First-principles data

## m-ZrO₂
DFT (LDA) results
total energy with respect to the P42/nmc structure: -17.20 meV/atom